First-principles data

[PBEsol with the coupling to phonons, with spin-orbit coupling] NiAs-type RhBi (No. 194): electronic specific heat coefficient γ including spin-orbit coupling = 6.07 mJ/(mol K²)